First-principles data

- gas-phase oxidative addition Ir(MeCp) + SiHCl3 → IrH(SiCl3)(MeCp): PBE0-D3(BJ)//ωB97X-D3(BJ) (remark: the same calculation in ωB97M-V missed its lab check on transition metals' reaction enthalpies; strong spin-orbit coupling is left out; an atom bridges the metal and another atom in the product) Δ_rH(298 K) -366.2 kJ/mol
- α-AlF3 (11-20) surface, reaction Al(C2H5)* + F* + Zn(C2H5)2(g) → Al(C2H5)2* + ZnF(C2H5)(g) at a top Al atom (originally bonded to 5 F), 1.39 nm² supercell: HSE06-D3(BJ)//r2SCAN+rVV10 (remark: not checked against measurements; a state may be metastable) reaction energy for uptake of the ligand 2.09 eV
- amorphous In-Zn mixed oxide with a molar In-to-Zn ratio of 1:5, Zn atom (bonded to 4 O; to 3 O without the defect; 3.71 Å from the defect) at interstitial H (charge -1; as H on metal; nearest metals Zn at 1.7 Å, Zn at 1.7 Å, Zn at 1.7 Å, Zn at 3.3 Å and Zn at 3.4 Å): r²SCAN (remark: not checked against measurements; a learned potential made the glass; usually not the lowest form at this charge; without the cell's charged background, about 0.2 eV higher per unit of positive charge; with the core hole its sign may differ) Zn 1s binding energy shift in the initial-state approximation, relative to the Zn mean in the pristine film 0.00 eV, initial-state Zn 1s core-level binding energy shift relative to the same atom in the defect-free structure -0.45 eV
- reaction Al(N(CH3)2)3Cl* → Al(N(CH3)2)2Cl* + N(CH3)2* on Al/Cu-terminated θ-CuAl2(101): r2SCAN+rVV10//rev-vdW-DF2 (remark: this method puts whole depositions too far uphill; the surface itself rearranges) reaction energy with each species adsorbed separately -0.73 eV
- amorphous Ga-Zn mixed oxide with a molar Ga-to-Zn ratio of 2:1, O atom (bonded to 3 Ga; 2.97 Å from the defect) at an O vacancy holding two H (charge 0; as two H on metals; the missing O was bonded to 2 Ga and 2 Zn; nearest metals Ga at 2.2 Å, Ga at 2.4 Å, Zn at 2.5 Å, Zn at 2.6 Å and Ga at 3.6 Å): r²SCAN (remark: such values missed their lab check; a learned potential made the glass; the sign means little, as η is near 1) oxygen-17 quadrupolar coupling C_Q 4.71 MHz, quadrupolar asymmetry parameter η_Q 0.93
- HfO2 in Pca21, F on O's site next to Zr on Hf's site, charge 0, spin 1/2, on the O site with 3 Hf at a mean 2.10 Å, about C1 symmetry, nucleus: Hf with 7 O at 2.05 to 2.20 Å, 3.35 Å from the atom with the most spin: DD-PBE0 on HSE06 geometries (remark: the electron may be partly the host's own) Voronoi spin population of the atom 0.036 electrons
- β-phase ZrF4(-111), reaction Zr(C2H5)3* + F* → Zr vacancy + ZrF(C2H5)3(g) at a top Zr atom (originally bonded to 6 F), 1.80 nm² supercell: ωB97M-V//r2SCAN+rVV10 (remark: not checked against measurements) energy cost of releasing the etch product from the surface into the gas phase 1.61 eV
- rutile SnO2 in P42/mnm, Ta on Sn's site next to a vacancy of Sn, charge -2, spin 1/2, about C1 symmetry, nucleus: Sn with 6 O at 2.06 to 2.08 Å, 3.57 Å from the atom with the most spin: HSE Voronoi spin population of the atom -0.001 electrons, net s-electron spin within the atom's projector augmented-wave sphere -0.001 electrons, net p-electron spin within the atom's projector augmented-wave sphere -0.001 electrons
- clean bixbyite In2O3(111) surface, surface In atom (bonded to 5 O, and to Cl of the adsorbate; 0.8 Å below the adsorbate-free surface's top heavy atom; one of 2 alike) beside reacted SiCl4 (split into Cl3Si (on O) and Cl (on In)), adsorbate coverage of 0.56 per nm²: HSE06 ΔSCF on r2SCAN+rVV10 geometries (remark: its lab check passed, but had no case like this; other products may be lower) indium 3d5/2 core-electron binding energy shift (ΔCEBE) from the same level in the substrate -0.05 eV
- amorphous In-Ga mixed oxide with a molar In-to-Ga ratio of 1:2, O atom (bonded to 3 Ga; 2.67 Å from the defect) at interstitial H (charge -1; as H on metal; nearest metals Ga at 1.5 Å, Ga at 2.5 Å, Ga at 3.0 Å, Ga at 3.1 Å and Ga at 3.3 Å): HSE06 on r2SCAN geometries (remark: such values missed their lab check; a learned potential made the glass; usually not the lowest form at this charge) oxygen-17 quadrupolar coupling C_Q 5.61 MHz
- gas-phase protolysis Cu(P(CH3)3)Cp + N2H4 → Cu(P(CH3)3)(NH2NH) + CpH: ωB97X-D3(BJ) length of the reacting Cu–C bond in the first reactant 2.22 Å, Mayer bond order in reactant 1 of the Cu–C bond involved in the reaction 1.34, Hirshfeld charge of Cu in the first reactant 0.28 e, d(H–N) of the reacting bond in the second reactant 1.02 Å, Mayer bond order in reactant 2 of the H–N bond involved in the reaction 0.99
- IGZO in P2/m, No. 10, Mg_Zn–W_In, Ga and Zn ordered in rows, charge +1, spin 1, on the In site with 6 O at a mean 2.19 Å, about C1 symmetry, nucleus: Zn with 4 O at 1.96 to 2.04 Å, 3.55 Å from the atom with the most spin: PBEsol on HSE06 geometries (remark: sensitive to the k-mesh; the isotropic part lacks core polarization) isotropic hyperfine coupling constant of ⁶⁷Zn 2.70 MHz, ⁶⁷Zn dipolar hyperfine coupling T (A∥ = a_iso + 2T) 0.16 MHz
- HfO2 (monoclinic, (001) orientation) on SiO2 (amorphous), Hf atom (bonded to 7 O at 2.04 to 2.48 Å; 4.6 Å from the defect's centre; 1.2 Å into the monoclinic HfO2 from the interface) at interstitial H (charge +1; 0.6 Å into the amorphous SiO2 from the interface) in a stack: PBEsol ΔSCF on HSE06 geometries (remark: atoms' shifts narrowly missed their lab check; one small model of the interface; the frozen core made Hf's shifts 21% too large in test molecules) shift in the hafnium 4f binding energy from its average in the interior of the monoclinic HfO2 in the structure without the defect 0.75 eV, initial-state contribution to the Hf 4f core-level shift relative to the average line inside defect-free monoclinic HfO2 0.63 eV, core-hole screening contribution to the Hf 4f binding energy shift, referenced to the average over interior sites of defect-free m-HfO2 0.12 eV
- Si3H8* → SiH3SiH2SiH2* + H* on the Si-terminated Mo3Si(110) surface with 3.0 CO/nm² preadsorbed, supercell area of 1.35 nm²: r2SCAN+rVV10//rev-vdW-DF2 (remark: the same calculation in rev-vdW-DF2 missed its lab check on clean surfaces' barriers; it may split as it lands) barrier height from the adsorbed reactant to the transition state 0.25 eV
- germanium, Ir_Ge defect, uncharged, spin moment 1 μ_B per defect, 1e20 defects per cm³: PBEsol (partly with r2SCAN force constants) + T-matrix and Boltzmann transport (remark: the same calculation in r2SCAN missed its lab check; leaves out scattering by the defect's spin or reorientation; from a small supercell, whose images affect the defect strongly; the host's gap nearly or wholly closes in this functional; sensitive to a small gap between the defect's levels) LTC at 300 K with a 20 nm boundary MFP 5.37 W m⁻¹ K⁻¹, LTC at 300 K with a 100 nm boundary MFP 9.30 W m⁻¹ K⁻¹, LTC at 300 K with a 1000 nm boundary MFP 14.4 W m⁻¹ K⁻¹
- AlN(0001), with three F for every four top Al atoms, etch step *AlF + HF(g) → *AlF-F + H (on 1 N) (HF splitting its H-F bond), at a site with one Al that starts bonded to F at 1.67, N at 1.91, N at 1.93 and N at 1.93 Å, 1.00 nm² cell: RPBE//r2SCAN+rVV10 (remark: not checked against measurements; other bonds change too; the polar slab has an unscreened field) energy change for the same dissociation from isolated reactants to the lowest-energy product found, in any bonding arrangement -0.63 eV
- the reaction Ru(CH2CHCHCH2)(PhEt)* → Ru(CH2CHCHCH)(PhEt)* + H* on Ru(0001) precovered with 5.0 O per nm², 1.59 nm² cell, PhEt: ethylbenzene: optB88-vdW//rev-vdW-DF2 (remark: the same calculation in rev-vdW-DF2 missed its lab check on clean surfaces' barriers; a pose with a barely broken bond is lower; an adsorbed state may be short-lived) barrier height from the adsorbed reactant to the transition state 0.72 eV
- amorphous In-Ga-Zn-O (In:Ga:Zn = 1:1:2), O atom (bonded to 4 Zn; 3.64 Å from the defect) at an O vacancy holding one H (charge -1; as H on metal; the missing O was bonded to 1 In, 1 Ga and 2 Zn; nearest metals In at 1.6 Å, Ga at 1.6 Å, Zn at 2.5 Å, Ga at 2.9 Å and Zn at 2.9 Å): HSE06 on r2SCAN geometries (remark: such values missed their lab check; a learned potential made the glass; metals trap two of the electrons, and in HSE06 such forms are almost never as stable as charge +1) oxygen-17 quadrupolar coupling C_Q 3.17 MHz
- reaction Zr(CH3)2Cp2(g) + 37/6 SiH2Cl2(g) → ZrSi2(s) + CpH(g) + 25/6 SiCl2(g) + 7/2 C2H4(g) + 13/6 H2(g) + 4 HCl(g): rev-vdW-DF2 (remark: this method missed its lab check, putting depositions too far uphill) electronic reaction energy ΔE_r 9.89 eV, Gibbs free energy of reaction at 200 °C and 1 bar partial pressure of each gas 4.46 eV, Gibbs free energy of reaction at 300 °C and 1 bar partial pressure of each gas 3.37 eV, Gibbs free energy of reaction at 400 °C and 1 bar partial pressure of each gas 2.30 eV
- clean GaN(10-10) surface, Si atom (bonded to 3 Cl and Si, and to N of the surface) of intact adsorbed Si2Cl6, adsorbate coverage of 1.01 per nm²: r2SCAN ΔSCF on r2SCAN+rVV10 geometries (remark: its lab check passed, but had no case like this; partly dissociated, with a bond stretched by over 18%; at best metastable, as a reacted form is lower) BE(Si 2p3/2) relative to E_vac of the surface prior to adsorption (single-line experimental calibration) 107.76 eV
- the reaction SiH2Cl2* → SiH2Cl* + Cl* on Si-terminated MnP-type RhSi(011) (axes b < a < c) precovered with 10.1 F per nm², 1.58 nm² cell: RPBE//rev-vdW-DF2 (remark: the layer has a lower arrangement that the search missed; the surface itself rearranges; counts from the reactant's rearranged layer; the top may be too high, as its layer is in a higher form than the reactant's; may include a further rebuilding of the surface; any barrier to entering the layer is left out; only an estimate, as no saddle converged) transition-state level on the energy profile, with the gas-phase reactant as zero 1.59 eV
- single Cl atom adsorbed on clean MgO(100): HSE06+D3(BJ)//r2SCAN+rVV10 (remark: not checked against measurements) E_ad, free-atom reference (negative for exothermic adsorption) -1.397 eV
- clean (001) facet of m-ZrO2, etch step CCl4(g) → CCl3 (near the surface, with no covalent bond to it) + Cl (on 2 Zr), where the CCl3 is held as a cation (CCl4 breaking its C-Cl bond), 1.07 nm² supercell: transition-state theory on RPBE//r2SCAN+rVV10 (remark: not checked against measurements; the saddle may be that of another motion; the surface is metastable, as it has a lower form) log10 of the rate per vacant site in s⁻¹ for barrier crossing from the gas phase, 1 Torr and 25 °C -19.9, log10 of the rate per vacant site in s⁻¹ for barrier crossing from the gas phase, 1 Torr and 250 °C -10.6, log10 of the rate per vacant site in s⁻¹ for barrier crossing from the gas phase, 1 Torr and 600 °C -5.5
- copper(I) iodide in F-43m, No. 216, pure shear stress on the (111) plane in the [1-10] direction: r²SCAN minimum eigenvalue of the acoustic tensor at 35% shear strain 1.4 GPa